Simulation summary

- YZn3N3 (P63/mmc, #194): r2SCAN + spin-orbit coupling (remark: The undoped crystal's own electrons and holes change the coefficient by 10 μV/K or more up to 10¹⁸ per cm³ at 900 K, and the second set's often at heavier doping and lower temperature too. Those values hang on the gap, and on giving electrons and holes the same relaxation time. r2SCAN usually makes a gap too narrow. HSE06 gives these bands a gap of 1.84 eV) intrinsic carrier concentration ni at T = 600 K 3.2e+15 per cm³, intrinsic carrier concentration ni at T = 900 K 1.3e+17 per cm³
- Mn(CO3)2 (P21/c, #14): r2SCAN+U (remark: without LO-TO splitting) ω_max(Γ) 1554 1/cm
- W2CoB2 (Immm, #71): r2SCAN electrical resistivity at 300 K 18.0 uOhm cm
- Li3Y(BO3)2 (P21/c): r2SCAN phonon contribution to the Helmholtz free energy (T = 50 K) 96 meV/atom, phonon contribution to the Helmholtz free energy (T = 100 K) 96 meV/atom, phonon contribution to the Helmholtz free energy (T = 200 K) 90 meV/atom, phonon contribution to the Helmholtz free energy (T = 298 K) 78 meV/atom, phonon contribution to the Helmholtz free energy (T = 600 K) 13 meV/atom, phonon contribution to the Helmholtz free energy (T = 1000 K) -126 meV/atom
- Ca4GdO(BO3)3 (Cm, #8): r2SCAN first-neighbor distance r(B–O) 1.37 Å, first-neighbor distance r(Gd–O) 2.24 Å, first-neighbor distance r(Ca–O) 2.32 Å
- BaSrF4 (P4/mmm): r2SCAN (remark: without LO-TO splitting) ω_max(Γ) 340 1/cm
- Li4RhH4 (I4/m, #87): r2SCAN SC transition temperature (mu star = 0.10) 0.34 K, SC transition temperature (mu star = 0.16) 0.00 K
- perovskite YGaO3 (Pnma, #62): HSE06 electronic dielectric constant 4.01, n 2.00, optical anisotropy Δn 0.026, reflectivity below the band gap 0.111, electronic dipole polarizability 6.56 Å³ per formula unit
- cubic perovskite SrHfO3, positive charge carriers (holes): HSE06 + spin-orbit coupling S (600 K, doping 1e+18 cm⁻³) 810 μV K⁻¹, S (600 K, doping 1e+19 cm⁻³) 612 μV K⁻¹, S (600 K, doping 1e+20 cm⁻³) 414 μV K⁻¹, S (600 K, doping 1e+21 cm⁻³) 220 μV K⁻¹
- Co8N (Fm-3m, #225): PBEsol current-weighted MFP at 300 K 6.1 nm, transport spin polarization P (majority minus minority) 12 %
- LaFe2SnO6 (P1, #1), at 300 K: r2SCAN+U median heat-carrier MFP 58 nm, median phonon group velocity (heat-carrying modes) 2.9 km s⁻¹, thermal-conductivity-weighted median phonon lifetime 16 ps
- ordered Hg0.8Zn0.2Te (R3m, #160): r2SCAN + spin-orbit coupling (remark: The undoped crystal's own electrons and holes change the coefficient by 10 μV/K or more up to 10¹⁹ per cm³ at 300 K, up to 10¹⁹ at 600 K and up to 10²⁰ at 900 K, and the second set's often at heavier doping and lower temperature too. Those values, of which some even have their sign reversed, hang on the overlap, and on giving electrons and holes the same relaxation time. r2SCAN can close a real gap) intrinsic carrier concentration ni at T = 300 K 1.3e+18 per cm³, intrinsic carrier concentration ni at T = 600 K 4.6e+18 per cm³, intrinsic carrier concentration ni at T = 900 K 1e+19 per cm³
- M'-LuTaO4 (P2/c, #13), at 600 K: r2SCAN third- to second-order force ratio F3/F2 in percent at classical thermal displacements 20, 4ph percentage of the scattering rate of heat-carrying modes 13, percentage contribution of tunneling to thermal conductivity 20
- PbSnS3 (Pnma), electrons: r2SCAN + spin-orbit coupling (remark: The undoped crystal's own electrons and holes change the coefficient by 10 μV/K or more up to 10¹⁸ per cm³ at 900 K, and the second set's often at heavier doping and lower temperature too. Those values hang on the gap, and on giving electrons and holes the same relaxation time. r2SCAN usually makes a gap too narrow. HSE06 gives these bands a gap of 1.56 eV) S (300 K, doping 1e+18 cm⁻³) -570 μV K⁻¹, S (300 K, doping 1e+19 cm⁻³) -374 μV K⁻¹, S (300 K, doping 1e+20 cm⁻³) -193 μV K⁻¹, S (300 K, doping 1e+21 cm⁻³) -56 μV K⁻¹
- ordered CuGaTe0.5S1.5 (C2, #5), positive charge carriers (holes): r2SCAN + spin-orbit coupling (remark: The undoped crystal's own electrons and holes change the coefficient by 10 μV/K or more up to 10¹⁸ per cm³ at 900 K, and the second set's often at heavier doping and lower temperature too. Those values hang on the gap, and on giving electrons and holes the same relaxation time. r2SCAN usually makes a gap too narrow. HSE06 gives these bands a gap of 1.74 eV) S (600 K, doping 1e+18 cm⁻³) 645 μV K⁻¹, S (600 K, doping 1e+19 cm⁻³) 449 μV K⁻¹, S (600 K, doping 1e+20 cm⁻³) 268 μV K⁻¹, S (600 K, doping 1e+21 cm⁻³) 137 μV K⁻¹
- Sr2Cu2US5 (C2/m, #12): r2SCAN and HSE06 frequency of the most intense IR-active phonon 197 1/cm, maximum IR mode intensity 919 km/mol, total IR intensity 2998 km/mol, highest infrared-active longitudinal optical mode frequency 346 1/cm